yttrium mercury telluride (Y₃HgTe₂) [Immm] | PBEsol | logarithmically averaged phonon energy ħω_log: 9.4 meV | λep⟨(ħω)²⟩: 40 meV²
hafnium carbide (Hf₂C) [P3̄m1] | r2SCAN | bulk modulus B0: 147 GPa